Computed values

Compound  Space group  Functional  Remark  Conduction-band effective mass [m₀]
NaScTe2  P-3m1  HLE17  doubtful  1.04
LaGa6AlN8  P-42m  WC  -  0.19
Pb2HgI3Cl  Cm  HISS  -  0.43
Mg2Ba2P2O  I4/mmm  SCAN  -  0.25